Simulation summary

PBEsol on rescaled RPBE geometries run on nickel [#225], ferromagnetic finished: magnetic moment per atom = 0.61 Bohr magnetons per atom; vs observed: saturation moment per atom = 0.6 μB (bulk)